{"compound": "amorphous multicomponent oxide with In, Ga and Zn cations in a mole ratio of 1:4:1", "system": "metal with a share of the trapped electrons at an O vacancy holding one H (charge -1; with two electrons trapped on metals)", "method": "LAK on r2SCAN geometries", "remark": "such values missed their lab check, which had only other elements; a learned potential made the glass; some sites may ionize in a larger cell; some sites include a lasting rearrangement of the glass; most sites are probably less stable than at charge +1", "size of the quadrupole coupling C_Q of ¹¹⁵In (mean over 11 sites where that is In) [MHz]": 270, "size of the quadrupole coupling C_Q of ¹¹⁵In (lowest of 11 sites where that is In) [MHz]": 102, "size of the quadrupole coupling C_Q of ¹¹⁵In (highest of 11 sites where that is In) [MHz]": 525, "scatter (1σ) of the size of the quadrupole coupling C_Q of ¹¹⁵In (over 11 sites where that is In) [MHz]": 123, "size of the quadrupole coupling C_Q of ¹¹⁵In (mean over the 5 sites where it's bonded to 4 O) [MHz]": 296, "size of the quadrupole coupling C_Q of ¹¹⁵In (mean over the 3 sites where it's bonded to 5 O) [MHz]": 211}